DFT results

compound, space group, case, theory, remark, result
Fe2Pt3, I4/mmm, -, GGA-PBE, doubtful, DOS spin polarization near EF -36.66 %
SbVSe4, P-6m2, -, DFT-LDA, -, DOS spin polarization near EF -33.95 %; largest single-site spin moment (m_max) 0.783 Bohr magnetons
Li2Fe3TeO8, P6_3mc, -, GGA-PBE, -, DOS spin polarization near EF -35.09 %; largest single-site spin moment (m_max) 3.746 Bohr magnetons
MgNd2Cu2, P4/mbm, -1.6% biaxial strain in the (001) plane, GGA-PBEsol, -, DOS spin polarization near EF 82.05 %; largest single-site spin moment (m_max) 3.169 Bohr magnetons; average in-plane stress (tensile positive) -0.687 GPa
VSe2, -, "2D form, +1.5% biaxial strain in its plane", r2SCAN meta-GGA, not the ground state, DOS spin polarization near EF 82.35 %; largest single-site spin moment (m_max) 1.364 Bohr magnetons
H2CoO2, P-3m1, -, r2SCAN meta-GGA, -, DOS spin polarization near EF -100 %; largest single-site spin moment (m_max) 2.705 Bohr magnetons
Sr2ZrRuO6, Amm2, at 2 GPa, GGA-PBEsol, -, DOS spin polarization near EF 11.55 %
B2 CoTi, -, -, r2SCAN+rVV10, doubtful, DOS spin polarization near EF 66.51 %
PrRu3C2, P6/mmm, -, DFT-LDA, -, DOS spin polarization near EF 83.11 %; largest single-site spin moment (m_max) 1.813 Bohr magnetons
HfMoSe4, P2/m, on the lattice of HfVSe4, GGA-PBE, -, DOS spin polarization near EF -3.20 %; largest single-site spin moment (m_max) 0.397 Bohr magnetons
Pb2CrN2, I4/mmm, -, r2SCAN+rVV10, doubtful, DOS spin polarization near EF 80.65 %
corundum-type Mn2O3, R-3c, -, GGA-PBEsol, not the ground state, DOS spin polarization near EF 24.70 %; energy difference ΔE with respect to the Ia-3 phase 22.07 meV/atom
La2CoHfO6, P4/mmm, -, GGA-PBEsol, doubtful, DOS spin polarization near EF -20.77 %; largest single-site spin moment (m_max) 0.458 Bohr magnetons
ErNbO4, I-4m2, "+2% biaxial strain in the (001) plane, other dimensions held", GGA-PBEsol, -, DOS spin polarization near EF -100 %; largest single-site spin moment (m_max) 2.853 Bohr magnetons; energy relative to the unstrained structure 14.17 meV/atom; average in-plane stress (tensile positive) 7.419 GPa
NbV2O6, P-3m1, -, PBE+U, -, DOS spin polarization near EF 98.09 %; largest single-site spin moment (m_max) 1.688 Bohr magnetons
FeNiO2, P3m1, -, GGA-PBE, -, DOS spin polarization near EF -55.80 %; largest single-site spin moment (m_max) 3.650 Bohr magnetons